rev-vdW-DF2 predicts that Ru₃ZnSiGe in #139 (remark: doubtful: it includes the strain energy of another functional's geometry) has a formation energy from the elements of -0.20 eV/atom.
SG4 gives Sn₇C₃ in #44 a formation energy from the elements of 0.60 eV/atom.
r2SCAN gives Ba2AgCuTe2F2 in P-4m2 a formation energy from the elements of -2.15 eV/atom.
HSE06 gives ZrTiRh in #129 a formation energy from the elements of -0.69 eV/atom.
LDA gives Sr₂CuGa in #160 (remark: doubtful: it includes the strain energy of another functional's geometry) a formation energy from the elements of -0.23 eV/atom.
r²SCAN+SOC gives La2AgAl7 in P-4m2 (remark: doubtful: it includes the strain energy of another functional's geometry) a formation energy from the elements of -0.43 eV/atom.
GAM gives KBaTa2O6 in Fm-3m a formation energy from the elements of -2.37 eV/atom.
HSE06 gives BaMgCu₂Al₂ in #164 a formation energy from the elements of -0.20 eV/atom.
r2SCAN predicts that NbRuNiCu in #47 has a formation energy from the elements of -0.17 eV/atom.
r2SCAN predicts that Sr2LaRuO6 in R-3 (remark: not the ground state) has a formation energy from the elements of -2.63 eV/atom.
r2SCAN predicts that BaSn₂ in #227 has a formation energy from the elements of -0.57 eV/atom.
SevenNet-0 (machine-learned potential) gives Ta2Nb2V2AsP5 in Cm a formation energy from the elements of -0.81 eV/atom.